Simulation summary

At the r2SCAN+rVV10 level, TiCl4 adsorbed on fluorinated bixbyite Y2O3(111) with 9.3 F per nm² (molecularly adsorbed at 0.52 per nm²) (remark: not checked against measurements; one of several forms of this termination) shows a binding energy to the surface (negative if bound) of -2.49 eV.
At the rev-vdW-DF2//r2SCAN+rVV10 level, the reaction MoCl5 → MoCl4* + Cl* at a full inhibitor layer of trimethoxy(propyl)silane (bound by Si(nPr)(OMe)3 → SiC6H15O3* + ½ H2; 1.9 per nm²) on clean Ru(0001) surface (1.57 nm² surface unit cell) (remark: not checked against measurements; an unconfirmed saddle; its electronic state is in doubt; the inhibitors move aside, over an unknown barrier) shows an ETS − EIS, with the adsorbed state as initial state (IS) of 0.11 eV.